Simulation summary

Compound, Space group, Theory, Average volume per atom [A^3/atom]
hexagonal BaIn₂Sb₂, No. 194, DFT-r2SCAN, 36.0